First-principles data

Within RPBE//r2SCAN+rVV10, the reaction O-AlMe(OiPr)* + H2O2 → O-Al(OMe)(OiPr)* + H2O (oxidant's insertion; following O-H* + AlMe2(OiPr) → O-AlMe(OiPr)* + CH4; the grafted Al is bonded to one O and one OH of the surface) on OH-terminated α-cristobalite SiO2(101) with 4.9 OH nm⁻² as single silanols (calculated in a cell of 1.63 square nanometers) (remark: not checked against measurements) is found to have a transition-state energy above the adsorbed reactants of 1.22 eV, a TS energy relative to isolated reactants of 0.85 eV and a reverse energy barrier starting from an intermediate of 4.54 eV.